[HSE06-D3(BJ)//r²SCAN+rVV10] Si(111) surface with each topmost Si atom bonded to one H atom, etch step (*Si)SiF3 + HCl(g) → *SiH + SiClF3(g) (HCl breaking the last Si-Si back bond), supercell cross-section 1.15 nm² (remark: its k-points omit Γ, so the gap may be too wide): lowest unoccupied level of the slab (after the step, with any gaseous product gone, relative to vacuum) = -3.45 eV
[HSE06-D3(BJ)//r²SCAN+rVV10] α-cristobalite SiO₂(101) with a single-silanol surface concentration of 4.9 × 10¹⁴ cm⁻², reaction O-GaMe2* + NH2 → O-GaMe(CH2)* + NH3 (hydrogen abstraction by a radical; following O-H* + GaMe3 → O-GaMe2* + CH4; the grafted Ga is bonded to one O and one OH of the surface), slab area 1.63 nm² per cell: lowest unoccupied level of the slab (after the step, with any gaseous product gone, relative to vacuum) = -2.60 eV
[r²SCAN+rVV10] Ge(100)-(2×1), with one H on each dimer atom, etch step (*Ge)2(*GeH)GeH + HCl(g) → (*Ge)2(*GeH)GeCl + H2(g) (HCl replacing H), 1.28 nm² cell (remark: its k-points omit Γ, so the gap may be too wide): lowest unoccupied level of the slab (after the step, with any gaseous product gone, relative to vacuum) = -3.83 eV
[r²SCAN+rVV10] H-saturated Si(001)-(2×1) surface, reaction GeH3SiH3(g) + H* → SiH3* + GeH4(g) (exchange with a surface group; the two bonds swap partners) at a surface Ge atom next to Ge, slab area 2.36 nm² per cell (remark: its k-points omit Γ, so the gap may be too wide): lowest unoccupied level of the slab (after the step, with any gaseous product gone, relative to vacuum) = -3.38 eV